Compound, Space group, Theory, Remark, Result
AcBeThN3, P21/m, r2SCAN shifted to the HSE06 gap, -, calculated energy difference ΔE (absorption onset minus band gap) 0.72 eV; direct absorption edge (α = 10 μm⁻¹) 3.33 eV; direct absorption coefficient at 589 nm 0.61 per μm; limiting efficiency of a 0.5-micrometre-thick solar cell based on the direct absorption spectrum 13.9 %
triclinic LiMn(PO4)F, No. 2, HSE06, -, magnitude of the largest Mn magnetic moment within atomic spheres 3.37 Bohr magnetons
rhombohedral La8P3Te3S, No. 166, r2SCAN+rVV10, "metallic, and in good metals electrons carry most of the heat", bulk-to-shear modulus ratio 1.83; longitudinal speed of sound 4.38 km s⁻¹; transverse wave speed cT 2.46 km s⁻¹; mean sound speed 2.74 km s⁻¹; Debye temperature 258 K; theoretical minimum κL 0.52 W/mK
Tl3Nd2DySe6, C2/m, r2SCAN+rVV10 shifted to the HSE06 gap, -, "refractive index n along [010] at λ = 589 nm 3.00; refractive index at 589 nm for light polarized along a 3.00; RI (λ = 589 nm, ⊥ ab plane) 3.07"